Simulation summary

SiH3SiHSiH3 adsorbate on the NiSi(111) slab with mixed Ni–Si termination and a pre-existing adlayer of 8.6 CO units per nm², in-plane cell area 1.16 nm² / RPBE//rev-vdW-DF2 (remark: the same calculation in rev-vdW-DF2 missed its lab check on clean surfaces; the layer rearranges into a higher form than its reference, and a lower one may exist) / formation energy w.r.t. SiH4(g) + H2(g): 1.76 eV / shift in adsorption energy vs. the clean surface (positive if weaker): 2.06 eV
O interstitial near where HfO2 meets the (0001) face of GaN, 0.3 Å into the GaN from interface 1, the Ga face, (0001), of GaN against HfO2, bonded to 1 Ga + 1 N at charge 0, bonded to 1 Ga + 2 Hf at charge -2, Fermi level at the VBM of GaN, against O2 molecules / HSE06 hybrid DFT (remark: one site in one model; not checked against measurements) / E^f (q = 0): 0.57 eV
CH3CCHC(CH2)O adsorbed on Al/Cu-terminated θ-CuAl2(101) / rev-vdW-DF2 (remark: this method missed its lab check) / E_f [CH4(g)/H2O(g)/H2(g) reference]: 4.47 eV
Ga vacancy near the pseudomorphic Al0.5Ga0.5N/GaN(0001) interface, 6.2 Å into GaN off interface 1, the Ga polar face (0001) of GaN abutting Al0.5Ga0.5N, 4 N bonds, Fermi level at the valence-band edge of GaN, Ga referenced to α-Ga / r2SCAN meta-GGA (remark: one site in one model; not checked against measurements) / E^f (q = 0): 7.45 eV / E^f (q = -1): 8.37 eV / E^f (q = -2): 9.71 eV / E^f (q = -3): 11.46 eV
SiH2CH3 on the Si-terminated IrSi(011) surface (axes b < a < c) with a precoverage of 7.6 Si per nm², in-plane cell area 1.57 nm² / RPBE//rev-vdW-DF2 (remark: the same calculation in rev-vdW-DF2 missed its lab check on clean surfaces) / E_f [CH4(g)/SiH4(g)/H2(g) reference]: 0.08 eV / shift in adsorption energy vs. the clean surface (positive if weaker): 0.65 eV
self-trapped holes (a peroxide at charge +2) in amorphous Ga-Zn oxide (Ga:Zn = 5:1), at most a few Å from an O site at E_VBM, starting coordination 3 × Ga (r = 1.82, 1.86, 1.92 Å), μ_e at the CBM, vs. the perfect film / HSE06 hybrid DFT (remark: a learned potential made the glass; not checked against measurements, and a related check on crystals missed; one site in one model) / defect formation energy E^f[X^q] for q = +2: 5.24 eV
interstitial O near the interface of amorphous SiO2 on amorphous InGaZnO4, 4.7 Å into the amorphous InGaZnO4 from interface 1, bonded to 1 Ga + 1 In + 1 O at charge +2, bonded to 2 Ga + 2 In at charge -2, Fermi level at the VBM of amorphous InGaZnO4, against O2 molecules / r2SCAN meta-GGA (remark: one site in one model; includes a wider rearrangement of the stack; not converged with the cell's size; not checked against measurements) / E^f (q = -1): 2.16 eV / E^f (q = -2): 2.71 eV
NiCp adsorbed on Al-terminated NiAl(100) / optB88-vdW//rev-vdW-DF2 (remark: the same calculation in rev-vdW-DF2 missed its lab check) / formation energy E_f with respect to solid nickel and gaseous CH4 and H2: 3.52 eV
Cu_Ga defect near the interface between amorphous Al2O3 and the amorphous InGa3Zn2O8 beneath it, 0.4 Å into the amorphous InGa3Zn2O8 from interface 1, at a site bonded to 4 O, Fermi level at the VBM of amorphous InGa3Zn2O8, against fcc Cu and α-Ga / HISS (remark: one site in one model; not converged with the cell's size; a hybrid's energy for a metal is a doubtful reference; not checked against measurements) / E^f (q = -2): 9.75 eV
NH2* on Ir(211) at an EtCp precoverage of 1.6 nm⁻², in-plane cell area 1.82 nm² / optB88-vdW//rev-vdW-DF2 (remark: the same calculation in rev-vdW-DF2 missed its lab check on clean surfaces) / formation energy w.r.t. NH3(g) + H2(g): -1.10 eV
vacancy on the Si site near the SiO2-on-4H-SiC(11-20) interface, 0.7 Å into the 4H-SiC from interface 1, at a site bonded to 3 C + 1 O, Fermi level at the VBM of 4H-SiC, against Si / r2SCAN meta-GGA (remark: one site in one model; the defect moves or rebonds away from this site; includes a wider rearrangement of the stack; its rebonding leaves an atom further out short of a bond; not checked against measurements) / E^f (q = -1): 7.93 eV
atomic H adsorbed on Ni-terminated δ-Ni2Si(100) (axes b < a < c) precovered with 1.9 Cl per nm², 1.05 nm² cell / r2SCAN+rVV10//rev-vdW-DF2 (remark: the same calculation in rev-vdW-DF2 missed its lab check on clean surfaces) / formation energy referenced to gas-phase H2: -0.29 eV / shift in adsorption energy vs. the clean surface (positive if weaker): 0.05 eV
COOH(ads) on Ru(10-15) at a preadsorbed dmpd coverage of 1.2 nm⁻², 1.69 nm² cell, dmpd: 2,4-dimethylpentadienyl / r2SCAN+rVV10//rev-vdW-DF2 (remark: the same calculation in rev-vdW-DF2 missed its lab check on clean surfaces) / E_f [H2O(g)/CH4(g)/H2(g) reference]: 0.93 eV
substitutional W_Si near the interface of Si4O5N2 with an Si(001) substrate, 1.4 Å into the amorphous Si4O5N2 from interface 2, at a site bonded to 1 N + 3 O, Fermi level at the VBM of Si, against bcc W and Si / r2SCAN meta-GGA (remark: one site in one model; includes a wider rearrangement of the stack; not checked against measurements) / E^f (q = +2): 5.43 eV
V_O+H complex in a-InWO with In:W = 5:1, average over sites, Fermi energy at the conduction band bottom, with respect to ½O2 and ½H2 / HSE06 hybrid DFT (remark: a learned potential made the glass; not checked against measurements; single trapped electrons weren't searched, and may be lower in hybrids; some of its traps are shallow in r2SCAN, and may ionise in a larger cell) / defect formation energy E^f[X^q] for q = -1: 4.03 eV
O at an interstitial site near the interface between (001)-oriented bixbyite In2O3 and an amorphous Al2O3 overlayer, 7.5 Å into the bixbyite In2O3 from interface 1, bonded to 1 In + 2 O at charge +2, bonded to 4 In at charge -2, Fermi level at the VBM of bixbyite In2O3, against O2 molecules / HSE06 hybrid DFT (remark: one site in one model; the defect moves or rebonds away from this site; its depth differs with its charge; not checked against measurements) / E^f (q = -1): 4.62 eV / E^f (q = -2): 6.59 eV
interstitial O2 in an amorphous In–Ga–Zn oxide with atomic ratio In:Ga:Zn = 2:1:2, at the edge of a void, where it stays an S = 1 O2 molecule at net charge 0, neither O attached to a metal, electron chemical potential at the CBM, O2 gas reservoir / HSE06 (relaxed in HSE06) (remark: a learned potential made the glass; not checked against measurements, and a related check on crystals missed; without dispersion; one site in one model; includes a lasting rearrangement of the glass) / defect formation energy E^f[X^q] for q = 0: 1.30 eV
Ge on Si's site near the interface of SiO2 on Si0.5Ge0.5(001) strained to Si, 5.8 Å into the amorphous SiO2 from interface 1, at a site bonded to 4 O, Fermi level at the VBM of Si0.5Ge0.5, against Ge and Si / HSE06 hybrid DFT (remark: one site in one model; not checked against measurements) / E^f (q = 0): 3.68 eV
CH3CH(CH3)NCHCHNC(CH3)CH3 surface species on a Ni2Al3(10-11) slab with aluminum termination / rev-vdW-DF2 (remark: this method missed its lab check) / E_f [CH4(g)/NH3(g)/H2(g) reference]: 4.78 eV
Cl_i in a-In-Ga-O (In:Ga = 1:2), at a site where it relaxes in charge state -1 to a chloride ion with one Cl–Ga bond of 2.62 Å and two Cl–In bonds of 2.81 and 2.83 Å, Fermi level at the CBM, relative to ½Cl2 / r2SCAN meta-GGA (remark: a learned potential made the glass; not checked against measurements; one site in one model) / defect formation energy E^f[X^q] for q = -1: -0.88 eV
a P vacancy near the interface of pseudomorphic In0.5Ga0.5P on GaAs(001), 3.5 Å into the In0.5Ga0.5P from interface 1, at a site bonded to 2 Ga + 2 In, Fermi level at the VBM of GaAs, against black P / HISS (remark: one site in one model; includes a wider rearrangement of the stack; not converged with the cell's size; not checked against measurements) / E^f (q = -3): 7.66 eV
adsorbed Hf(NH2)Br2 on Hf/N-terminated HfN(100) / r2SCAN+rVV10//rev-vdW-DF2 (remark: the same calculation in rev-vdW-DF2 missed its lab check) / E_f (vs. Hf(s), HBr(g), NH3(g), H2(g)): -6.68 eV
O_i in a-In-Zn-O (In:Zn = 5:1), at a site where it rests at charge 0 as a peroxide ion, with O bonded to Zn at 2.02 Å, Zn at 2.04 Å, In at 2.26 Å, and O bonded to In at 2.14 Å, In at 2.15 Å, Fermi level at the conduction band minimum, against ½O2 / r2SCAN meta-GGA (remark: a learned potential made the glass; not checked against measurements, and a related check on crystals missed; a single hole may be bound too weakly; one site in one model; includes a lasting rearrangement of the glass) / defect formation energy E^f[X^q] for q = -1: 0.18 eV
V_O defect in the interface region of a-La2O3 on a-HfO2, z = 5.2 Å into a-HfO2 (z = 0 at interface 2), bonding neighbors: 3 Hf, E_F = 0 at the a-La2O3 VBM, O2 molecules as chemical potential reference / HSE06 hybrid DFT (remark: one site in one model; not converged with the cell's size; not checked against measurements) / E^f (q = 0): 6.26 eV
O_i in a-In-Ga-O (In:Ga = 2:1), at a site where it rests at charge 0 as a peroxide ion, with O bonded to Ga at 2.14 Å, In at 2.24 Å, In at 2.44 Å, and O bonded to Ga at 2.05 Å, In at 2.23 Å, In at 2.40 Å, In at 2.63 Å, Fermi level at the conduction band minimum, against ½O2 / DD-PBE0 (remark: a learned potential made the glass; not checked against measurements, and a related check on crystals missed; one site in one model) / defect formation energy E^f[X^q] for q = -2: -2.03 eV
Ti on Hf's site near the interface of monoclinic HfO2(001) on amorphous SiO2, 0.8 Å into the monoclinic HfO2 from interface 2, at a site bonded to 7 O, Fermi level at the VBM of monoclinic HfO2, against hcp Ti and hcp Hf / r2SCAN meta-GGA (remark: one site in one model; not checked against measurements) / E^f (q = 0): 1.39 eV / E^f (q = -1): 5.48 eV
an As vacancy near the interface of Al2O3 on As-terminated In0.5Ga0.5As(001), 6.8 Å into the In0.5Ga0.5As from interface 1, the upper As-terminated (001) face of In0.5Ga0.5As against Al2O3, at a site bonded to 2 Ga + 2 In, Fermi level at the VBM of In0.5Ga0.5As, against grey As / r2SCAN meta-GGA (remark: one site in one model; includes a wider rearrangement of the stack; not checked against measurements) / E^f (q = -2): 4.04 eV
cyclo-C(CC)CHCHCHCH adsorbed on the Al/Ru-terminated RuAl(110) surface / RPBE//rev-vdW-DF2 (remark: the same calculation in rev-vdW-DF2 missed its lab check) / formation energy w.r.t. CH4(g) + H2(g): 9.67 eV
CH3CCH3 adsorbed on Al/Cu-terminated η2-CuAl(001) (axes b < c < a) / rev-vdW-DF2 (remark: this method missed its lab check) / formation energy w.r.t. CH4(g) + H2(g): 2.07 eV
Ga on Si's site near the interface of SiO2 on the polar faces of GaN, 3.8 Å into the amorphous SiO2 from interface 2, the N face, (000-1), of GaN against SiO2, at a site bonded to 4 O, Fermi level at the VBM of GaN, against α-Ga and Si / HISS (remark: one site in one model; a hybrid's energy for a metal is a doubtful reference; not checked against measurements) / E^f (q = -1): 6.42 eV
NH2NH on CH2CHCHCH2-precovered Mo(110) (1.8 CH2CHCHCH2/nm²), in-plane cell area 1.12 nm² / r2SCAN+rVV10//rev-vdW-DF2 (remark: the same calculation in rev-vdW-DF2 missed its lab check on clean surfaces; the layer has a lower arrangement that the search missed) / formation energy w.r.t. NH3(g) + H2(g): -0.04 eV / shift in adsorption energy vs. the clean surface (positive if weaker): 0.31 eV
O_i in a-In-Zn-O (In:Zn = 2:1), site whose q = 0 relaxed structure is a peroxide, In–O distances 2.21 and 2.37 Å to one O and 2.18 and 2.18 Å to its partner, n-type limit with E_F at the CBM, ½O2 reservoir / r2SCAN meta-GGA (remark: a learned potential made the glass; not checked against measurements, and a related check on crystals missed; a single hole may be bound too weakly; one site in one model; includes a lasting rearrangement of the glass) / defect formation energy E^f[X^q] for q = -1: 0.35 eV